1. gas-phase oxidative-addition pathway from Mo(CO)₅ + H₂O to MoH(OH)(CO)₅: ωB97M-V//ωB97X-D3(BJ) ratio of the Eckart tunneling-corrected to the uncorrected rate constant for the highest TS at 100 °C 2.4, ratio of the Eckart tunneling-corrected to the uncorrected rate constant for the highest TS at 200 °C 1.7, ratio of the Eckart tunneling-corrected to the uncorrected rate constant for the highest TS at 300 °C 1.4, ratio of the Eckart tunneling-corrected to the uncorrected rate constant for the highest TS at 400 °C 1.3
2. gas-phase reaction HfCpCl3 + Si(NH2)4 → Hf(NHSi(NH2)3)Cl3 + CpH, second reactant: a molecular model of an amino group; surface modeled: silicon nitride: ωB97M-V//ωB97X-D3(BJ) (remark: another of the model's groups binds in the highest saddle, which may lie too low) ratio of the Eckart tunneling-corrected to the uncorrected rate constant for the highest TS at 100 °C 2.7, ratio of the Eckart tunneling-corrected to the uncorrected rate constant for the highest TS at 200 °C 1.8, ratio of the Eckart tunneling-corrected to the uncorrected rate constant for the highest TS at 300 °C 1.5, ratio of the Eckart tunneling-corrected to the uncorrected rate constant for the highest TS at 400 °C 1.4